Within EAM (force field), W3Au5 (space group Im-3m) (remark: doubtful: the cell is unstable against strain in DFT) is found to have a shear modulus (VRH average) of 59.09 GPa, a modulus of elasticity (Hill average) of 164.3 GPa, an elastic stiffness c11 of 293.9 GPa, an elastic stiffness c12 of 226.1 GPa and an elastic stiffness c44 of 85.75 GPa.
Iodine at the selenium position (site 3 of 3) in ordered TaS0.5Se1.5 (space group P3m1) (sublattice concentration 1/12) was studied in PET-MAD-S 1.6 (machine-learned potential) (remark: doubtful: it includes the strain energy of another functional's geometry), where its ΔE_sub equals 0.41 eV.
A (110)-oriented slab of silicon dioxide (~11 Å thick, outermost O replaced by S) was studied in GGA-PBEsol, where its mean nearest-neighbour distance equals 1.656 Å, its thickness between the outermost atoms equals 11.23 Å and its distance from a substituted site to the nearest host atom in the film equals 1.937 Å.
FeNi2B3 (space group C2/m) was studied in PET-OMat-S (machine-learned potential), where its E_form equals -0.27 eV/atom.
Within r²SCAN, ordered PtSi0.5Ge0.5 (space group Pmc2_1) (remark: doubtful: it includes the strain energy of another functional's geometry) is found to have a ΔH_mix relative to PtSi (Pnma) and PtGe (Pnma) of 14.86 meV/atom.
Ge2SiC3 (space group Cm) was studied in MACE-MPA-0 (machine-learned potential) (remark: without LO-TO splitting), where its highest phonon wavenumber at q = 0 (without LO–TO splitting) equals 795 1/cm.
Aluminum at the germanium position in GeSi4C (space group P3m1) (sublattice concentration 1/4) was studied in PET-OMAD-S (machine-learned potential), where its ΔE_sub equals 0.30 eV.
Within GGA-PBEsol, a Be3CdS3Se(11-20) slab (space group R3m) (t_film = 7.2 Å) is found to have a valence band maximum below the vacuum level of 5.70 eV.